tetragonal HfS (space group No. 109) by r2SCAN → volume 17.1 Å³/atom